Task: estimate the rev-vdW-DF2 result for the reaction Ru(cymene)(chd)* → Ru(chd)* + cymene* on Ru(10-15) precovered with 11.8 H per nm² (1.69 nm² cell, chd: 1,3-cyclohexadiene, cymene: p-cymene) (remark: this method missed its lab check on clean surfaces' barriers; the barrier may be far too high, as the path may not begin at the reactant's lowest pose; the barrier may be far too high, as the top wasn't joined to the reactant; no saddle, as the path falls straight to the products).
Answer: maximum energy along the proposed reaction path, relative to the gas-phase reactant -3.06 eV

Task: estimate the RPBE//rev-vdW-DF2 result for the reaction Mo((CH3)3CN)2(N(CH3)2)2* → Mo((CH3)3CN)2(N(CH3)2)* + N(CH3)2* on Si-terminated Mo5Si3(110) (remark: the barrier may be far too high, as the top wasn't joined to the reactant; no saddle, as the path falls straight to the products).
Answer: maximum energy along the proposed reaction path, relative to the gas-phase reactant 1.01 eV

Task: estimate the RPBE//rev-vdW-DF2 result for the reaction MoCp2Cl2* → MoCpCl2* + (Cp)* on Mo(110) precovered with 9.1 CO per nm² (lateral cell area: 1.75 nm²) (remark: the barrier may be far too high, as the path may not begin at the reactant's lowest pose; any barrier to entering the layer is left out; no saddle, and the path may rise further).
Answer: maximum energy along the proposed reaction path, relative to the gas-phase reactant 1.37 eV

Q: What does RPBE//rev-vdW-DF2 give for the reaction IrH(PF3)4* → Ir(PF3)4* + H* on Ir(111) precovered with 1.9 PF3 per nm² (1.61 nm² cell) (remark: any barrier to entering the layer is left out; no saddle, as the path falls straight to the products; further bonds break past the saddle)?
A: The maximum energy along the proposed reaction path, relative to the gas-phase reactant is 1.77 eV.

Task: estimate the RPBE//rev-vdW-DF2 result for the reaction SiH3N(CH3)2* → N(CH3)2* + SiH3* on Si-terminated C54-TiSi2(111) precovered with 8.8 CH3 per nm² (1.36 nm² cell) (remark: the barrier may be far too high, as the path may not begin at the reactant's lowest pose; the surface itself rearranges; the layer rearranges into a higher form than its reference, and a lower one may exist; may include a further rebuilding of the surface; the barrier may be far too high, as the top wasn't joined to the reactant; no saddle, as the path falls straight to the products).
Answer: maximum energy along the proposed reaction path, relative to the gas-phase reactant 3.94 eV

Q: What does r2SCAN+rVV10//rev-vdW-DF2 give for Si₃H₈* splitting into SiH₃SiH₂* and SiH₃* on the (112) facet of tetragonal MoSi₂, Si-terminated, with 14.5 F per nm² preadsorbed (lateral cell area: 1.24 nm²) (remark: the same calculation in rev-vdW-DF2 missed its lab check on clean surfaces' barriers; the layer has a lower arrangement that the search missed; the surface itself rearranges; counts from the reactant's rearranged layer; may include a further rebuilding of the surface; no saddle, and the path may rise further)?
A: The maximum energy along the proposed reaction path, relative to the gas-phase reactant is 2.19 eV.

Q: What does RPBE//rev-vdW-DF2 give for MoF₆* dissociation into MoF₅* and F* on Si-terminated Mo₃Si(110) with 17.7 preadsorbed Mo atoms per nm² (lateral cell area: 1.35 nm²) (remark: no saddle, as the path falls straight to the products)?
A: The maximum energy along the proposed reaction path, relative to the gas-phase reactant is -4.04 eV.